Simulation summary

* Al on Si's site near the interface of SiO2 on the polar faces of Al0.25Ga0.75N, 1.9 Å into the amorphous SiO2 from interface 2, the N face, (000-1), of Al0.25Ga0.75N against SiO2, at a site bonded to 1 N + 3 O: HISS (remark: one site in one model; the same calculation in HSE06 missed its lab check) trap energy E<sub>T</sub> − E<sub>V</sub> for the 0/-1 transition, with respect to the Al<sub>0.25</sub>Ga<sub>0.75</sub>N valence band 1.81 eV
* an O vacancy near the interface of Al2O3 on Al0.25Ga0.75N(0001), 0.8 Å into the amorphous Al2O3 from interface 1, the Ga face, (0001), of Al0.25Ga0.75N against Al2O3, at a site bonded to 2 Al + 1 Ga: r2SCAN (remark: one site in one model; a metastable level in HSE06; a lower structure may be missing; the same calculation in HSE06 missed its lab check) trap energy E<sub>T</sub> − E<sub>V</sub> for the +2/+1 transition, with respect to the Al<sub>0.25</sub>Ga<sub>0.75</sub>N valence band 1.61 eV
* interfacial N dangling bond backed by two Si and one Ga, with F added, in Si<sub>3</sub>N<sub>4</sub> on the polar faces of Al<sub>0.25</sub>Ga<sub>0.75</sub>N, a-Si<sub>3</sub>N<sub>4</sub>, 1.1 Å from interface 1 on metal-polar Al<sub>0.25</sub>Ga<sub>0.75</sub>N(0001): r2SCAN (remark: one site in one model; one charge is only metastable; the glass itself may hold the carrier; a lower structure may be missing; the passivant doesn't stay bonded at the defect; the defect moves or rebonds away from this site; a nearby site is lower; a lower state of another sort isn't counted; the same calculation in HSE06 missed its lab check) trap energy E<sub>T</sub> − E<sub>V</sub> for the 0/-1 transition, with respect to the Al<sub>0.25</sub>Ga<sub>0.75</sub>N valence band 0.47 eV